First-principles data

r²SCAN with semicore states run on amorphous In-Ga-Zn oxide (In:Ga:Zn = 1:2:1), O atom (bonded to 2 In and 1 Ga at 1.86 to 2.08 Å), defect-free, quenched sample 2 (remark: such values missed their lab check; a learned potential made the glass) finished: quadrupole coupling C_Q of ¹⁷O = 4.62 MHz
scalar-relativistic Hartree-Fock run on Pd–Pd pair (neutral atoms, isolated), CM-frame energies, classical scattering off the repulsive wall of the lowest electronic state found (remark: not checked against measurements) finished: momentum-transfer cross section (at 100 eV) = 4.96 Å², momentum-transfer cross section (at 300 eV) = 3.17 Å², momentum-transfer cross section (at 1000 eV) = 1.83 Å², momentum-transfer cross section (at 3000 eV) = 1.02 Å²
optB88-vdW//rev-vdW-DF2 run on elementary step TiH(NH₂)Cl* → TiH(NH₂)* + Cl* at the N/Ti-terminated (100) surface of TiN (remark: this method puts whole depositions too far uphill) finished: reaction energy (each species adsorbed separately) = 1.05 eV
ωB97M-V//PBE0-D3(BJ) run on gas-phase reaction TiCp(NMe2)3 → TiCpH(NMe2)2 + MeN=CH2 (remark: not checked against measurements) finished: reaction enthalpy at 298 K = 162.0 kJ/mol, Gibbs energy of reaction at 298 K and 1 bar = 110 kJ/mol, Gibbs energy of reaction at 500 K and 1 bar = 74 kJ/mol, Gibbs energy of reaction at 700 K and 1 bar = 37 kJ/mol
PBEsol + Landauer transport run on the CsCl-type RuAl(110) / 28.6 O atoms per nm² / CsCl-type RuAl(110) junction, listed from the bottom up, close-packed rows parallel (remark: the same calculation in r2SCAN missed its lab check on sharp joins of pure metals; an idealized interface; tunneling, so only an order of magnitude; its magnetic state is unsure; a lower structure may exist) finished: specific resistance of one spin channel alone (spin up) = 360 fΩ m², specific resistance of one spin channel alone (spin down) = 360 fΩ m²
rev-vdW-DF2 run on Ti adatom on free-standing penta-PdS₂ monolayer finished: most stable charge with Fermi level in mid gap = 0.00 e
B3LYP-D4/C-PCM with 12 explicit outer waters run on Ru(NH₂OH)(H₂O)₅²⁺ (aq), octahedral, singlet, ligand bound by 1 amine N, protonated at O on N; ligand, in any protonation state: hydroxylamine finished: mean bond length from Ru to the ligand's amine N = 2.061 Å, mean bond length from Ru to water = 2.158 Å, number of hydrogen bonds donated to the outer waters = 9, number of hydrogen bonds accepted from the outer waters = 4
LAK on r²SCAN geometries run on cubic In₂O₃ (Ia-3) doped with 1.9×10²¹ cm⁻³ Sn (6.25% of the In sites), charge-neutral periodic doping, site bonded to 6 oxygen atoms, cell fixed to the undoped r2SCAN lattice, dopant site symmetry -3, no spin-orbit interaction (remark: not checked against measurements; another form is close in energy, and other methods may prefer it) finished: band velocity relative to the undoped band's (corrected for the array's band folding, at the Fermi surface) = 1, spectral weight kept by the unfolded band (at the Fermi surface) = 98 %, share of the band on Sn (at the Fermi surface) = 4.3 %, share of the band on the replaced atom before doping (at the Fermi surface) = 3.5 %
DFT-r2SCAN run on W [Im-3m], free-standing 0.48 nm thick (100) film, 3 atomic layers (remark: magnetic here, unlike the bulk, perhaps spuriously; functionals differ widely on its moments) finished: density of states at the Fermi level = 0.854 states/(eV atom)
DFT-PBEsol run on polar orthorhombic (Pca21) ZrO₂ with Ge on 6.25% of the cation sites, one Zr₃₀Ge₂O₆₄ quasi-random supercell as a single-domain (111) film, equibiaxial strain of -1%, Voigt axes set with 1 on the long axis and 3 on the polarization vector counted from the fluorite structure (remark: not checked against measurements) finished: elastic constant C11 = 324 GPa, elastic constant C22 = 361 GPa, elastic constant C33 = 366 GPa, elastic constant C23 = 129 GPa, elastic constant C13 = 108 GPa, elastic constant C12 = 129 GPa
B2GP-PLYP-D3(BJ)//ωB97X-D3(BJ) run on gas-phase dissociation CuCp(CO) → Cu(CO) + Cp (remark: not checked against measurements) finished: bond dissociation energy at 0 K = 4.11 eV
LAK run on antifluorite dirhodium phosphide (remark: not checked against measurements) finished: Fermi surface area summed over both spins = 31.8 Å⁻², mean Fermi velocity = 9.18 ×10⁵ m/s, density of states at the Fermi level = 0.304 states/(eV atom)
rev-vdW-DF2//r²SCAN+rVV10 run on clean Ru(0001) surface, reaction [C4H9S]* + Ru(C6H6)(chd) → [C4H9S]Ru(C6H6)* + chd (Ru(C6H6)(chd) = (benzene)(1,3-cyclohexadiene)ruthenium) at a full inhibitor layer of butanethiol (bound by BuSH → C4H9S* + ½ H2; 5.7 per nm²), less one molecule per cell,, in-plane cell area 1.57 nm² (remark: not checked against measurements; from a constrained structure, not a true saddle) finished: transition-state energy (relative to the separated reactants) = 3.59 eV, activation barrier (from the adsorbed state) = 4.14 eV
DFT-r2SCAN run on SrZn₅ [No. 62], relaxed using the r2SCAN functional, b the shortest axis and a the longest finished: mean Fermi velocity = 5.73 ×10⁵ m/s
ωB97M-V with measured sublimation enthalpies and rev-vdW-DF2's formation energy of the solid run on reaction Ru(acac)3(g) + SiH3N(CH3)2(g) → RuSi(s) + 6/5 CH2CCCCH2(g) + CH3NCH2(g) + 3 CH3CHO(g) + 3 CO(g) + 41/10 H2(g), acac: acetylacetonate (remark: this method missed its lab check) finished: reaction enthalpy at 298 K = 8.13 eV
RPBE//PBE0-D3(BJ) run on gas-phase reaction CH3C(O)NCH2 → CH3CO + CH2N (remark: not checked against measurements) finished: reaction enthalpy at 298 K = 266.6 kJ/mol
LAK on r²SCAN geometries run on amorphous In-Ga-Zn oxide (In:Ga:Zn = 4:1:1), O atom (bonded to 2 In and 1 Ga; to 2 In, 1 Ga and 1 Zn without the defect; 2.45 Å from the defect) at an O vacancy (charge +2; the missing O was bonded to 3 In and 1 Ga; nearest metals In at 2.2 Å, In at 2.3 Å, In at 2.4 Å, Ga at 2.4 Å and In at 3.1 Å) (remark: such values missed their lab check; a learned potential made the glass) finished: quadrupole coupling C_Q of ¹⁷O = 4.52 MHz
a mean-field microkinetic model on rev-vdW-DF2 (worse than guessing on published processes) run on thermal atomic layer deposition of CoAl on Al/Co-terminated CoAl(110) using Co(Me-amd)2 followed by AlI₃ and then H₂, doses: 10 Pa for 2 s then 100 Pa for 10 s then 100 Pa for 10 s, with 5 s purges, Me-amd: N,N'-dimethylacetamidinate (remark: this model missed its lab check; the model has no sink for the precursor's carbon, so any that stays limits growth; by-products leave only because the model's crowding weakens their binding; self-limited growth, off the film's composition, with solid C favoured; not yet steady) finished: net Al growth per cycle (200 °C) = 0.0094 atoms/nm², net Co growth per cycle (200 °C) = 0.16 atoms/nm²
HSE06-D3(BJ)//r²SCAN+rVV10 with a ωB97M-V cluster correction run on F-terminated Si(100)-(2×1) (one F per dimer atom), etch step (*Si)2SiF2 + HCl(g) → (*Si)SiClF2 + *SiH (HCl breaking the Si-Si back bond; once the site has reacted with 1 F2), A_cell = 1.18 nm² (remark: r2SCAN+rVV10 missed its lab check on barriers) finished: activation barrier (from the adsorbed state) = 2.06 eV, transition-state energy (relative to the separated reactants) = 1.87 eV, reverse barrier = 2.70 eV, overall barrier (largest rise from any state to a later one) = 2.06 eV
ωB97M-V/C-PCM//B3LYP-D4 run on the aqueous reaction HCl + SiF3(N(SiH3)2) → SiF3Cl + SiH3(NHSiH3), undissociated molecules at 1 mol/L in pure water, no explicit solvent (remark: checked against only a few measurements) finished: Gibbs energy of reaction at 25 °C = -5.1 kJ/mol
LAK on r²SCAN geometries run on amorphous In-Ga-O with In:Ga = 1:5, Ga atom (bonded to 5 O; 3.52 Å from the defect) at interstitial H (charge +1; as a hydroxyl; nearest metals Ga at 2.4 Å, Ga at 2.5 Å, In at 2.7 Å, Ga at 2.8 Å and Ga at 3.0 Å) (remark: such values missed their lab check; a learned potential made the glass) finished: quadrupole coupling C_Q of ⁷¹Ga = 19.7 MHz
PBEsol on r²SCAN+rVV10 geometries run on 6-cation-layer α-Al₂O₃(11-20) slab (corundum, R-3c) in vacuum, indices based on a 4.8 × 4.8 × 13.0 Å unit cell, -2% in-plane biaxial strain, no adsorbates (remark: not checked against measurements) finished: surface energy (mean of both faces, relative to the equally strained crystal) = 2.12 J/m², energy relative to the bulk α (corundum, R-3c) phase without strain = 418.5 meV per cation, energy of the equally strained crystal that it was cut from relative to the bulk α (corundum, R-3c) phase without strain = 42.3 meV per cation, magnitude of the difference between its faces' vacuum levels = 0.00 eV
ωB97M-V//ωB97X-D3(BJ) run on the gas-phase dissociative electron attachment e⁻ + InH2(hmds) → InH(hmds)⁻ + H, hmds: bis(trimethylsilyl)amido (remark: not checked against measurements) finished: thermochemical threshold energy at 0 K = 0.98 eV
r²SCAN + Kubo-Greenwood on PBEsol geometries run on tungsten monocarbide (WC) [No. 187], W lattice sites left vacant at random, W-site fraction 12%, overall site fraction 5.9/100, no phonons, direction-averaged (remark: not checked against measurements; some light atoms bonded to each other) finished: residual resistivity = 280 μΩ cm, residual resistivity per defect concentration = 48 μΩ cm per % of sites
DFT-r2SCAN run on alpha-quartz silicon(IV) oxide [No. 154], copper–nitrogen complex (Cuᵢ–N(O)), lowest-energy configuration for each charge state (remark: the supercell may bias an open shell's anisotropy; not checked against measurements) finished: slope of the formation energy with tensile biaxial strain in the (001) plane (charge +1, Fermi level at the valence band top) = -64 meV/%, slope of the formation energy with tensile strain under uniaxial stress along [100] (charge +1, Fermi level at the valence band top, minimum over orientations) = -37 meV/%, slope of the formation energy with tensile strain under uniaxial stress along [100] (charge +1, Fermi level at the valence band top, maximum over orientations) = -20 meV/%
PBEsol (partly with r²SCAN force constants) + T-matrix and Boltzmann transport run on IGZO (ZnInGaO₄) [No. 160], indium-site iron, ordered structure, neutral defect, 5 unpaired electrons, defect concentration 1 × 10²⁰ cm⁻³, directionally averaged (remark: the same calculation in r2SCAN missed its lab check; leaves out scattering by the defect's spin or reorientation; the real, disordered material conducts heat much less well) finished: lattice thermal conductivity at 300 K (with only the defect's mass change) = 22.3 W/(m K), lattice thermal conductivity at 300 K (with only the defect's force-constant change) = 22.1 W/(m K)
DFT-r2SCAN run on β-gallium sesquioxide [No. 12], vacancy–nitrogen complex (Va(O)–N(O)), charge +1, on the Ga site with 4 O at 1.84 to 1.87 Å, the O site with 4 Ga at 1.87 to 2.08 Å and the O site with 4 Ga at 1.87 to 2.08 Å finished: Bader charge of O (one atom 4.4 Å from the defect's centre) = -1.30 e, Bader charge of Ga (one atom 4.7 Å from the defect's centre) = 1.83 e, Bader charge of Ga (one atom 4.9 Å from the defect's centre) = 1.90 e
PBEsol ΔSCF on HSE06 geometries run on amorphous SiO₂ layer on beta-Ga₂O₃(-201), O atom (bonded to 1 Si at 1.60 Å and 1 Ga at 1.82 Å with an angle of 142°; 1.5 Å into the amorphous SiO2 from the interface) in a stack (remark: atoms' shifts narrowly missed their lab check; one small model of the interface; includes this model's interface dipole) finished: core-level O 1s binding-energy shift (relative to the mean line inside the β-Ga2O3) = -0.04 eV, initial-state part of the O 1s shift (relative to the mean line inside the β-Ga2O3) = -0.89 eV, final-state (screening) part of the O 1s shift (relative to the mean line inside the β-Ga2O3) = 0.85 eV
one-shot HSE06 on r²SCAN+rVV10 orbitals and geometries run on a free-standing (001) film of 8 cation layers cut from polar orthorhombic (Pca21) Hf0.5Zr0.5O2, polar axis c, Hf and Zr in alternate planes, in-plane lattice relaxed, with areas as cut, bare, faces named by its polarization as cut (remark: not checked against measurements; the film left that phase as it relaxed, and what it became depends on the search; the k-mesh can miss a band edge) finished: ionisation energy (polarization's positive face) = 9.05 eV, ionisation energy (polarization's negative face) = 9.04 eV, electron affinity (polarization's positive face) = 3.02 eV, electron affinity (polarization's negative face) = 3.01 eV, calculated band gap (counting any surface states) = 6.03 eV
binary-encounter-Bethe (BEB) theory on Hartree-Fock orbitals with an ωB97M-V threshold run on gaseous ZrCpH3, name: (cyclopentadienyl)trihydridozirconium (remark: not checked against measurements; Hartree-Fock's electronic state may differ from DFT's) finished: total electron-impact ionization cross section at 10 eV = 0.0863 Å², total electron-impact ionization cross section at 12 eV = 1.14 Å², total electron-impact ionization cross section at 15 eV = 3.22 Å², total electron-impact ionization cross section at 20 eV = 6.83 Å², total electron-impact ionization cross section at 30 eV = 11.7 Å², total electron-impact ionization cross section at 50 eV = 15.5 Å²
RPBE//r²SCAN+rVV10 run on otherwise clean Si(001)-(2×1) with one Ga substituent in the nearest equivalent top site unbonded to the site, reaction H* + H* → H2(g) (recombinative desorption) at neighbouring atoms of two dimers in one row (Si-H and Si-H), in-plane supercell area 2.36 nm² (remark: not checked against measurements; a bare dimer is flat rather than buckled in some state; includes a rearrangement after desorption) finished: desorption energy of the gaseous product = -0.55 eV
HSE06 on r²SCAN+rVV10 geometries run on O in place of N at the 180° domain wall on (21-30) in wurtzite AlN, an IDB* with a kink every 2½ cells, whose step moves those kinks, at +2% biaxial strain across the polar axis, charge +1, one defect per 82 Å² of wall (remark: not checked against measurements; uncorrected for its images' field, which can attract the wall) finished: barrier for the wall to step through the defect (easier direction) = 0.673 eV, barrier for the wall to step through the defect (harder direction) = 0.674 eV, highest overall climb for the wall to pass the defect (easier direction) = 0.948 eV, highest overall climb for the wall to pass the defect (harder direction) = 1.002 eV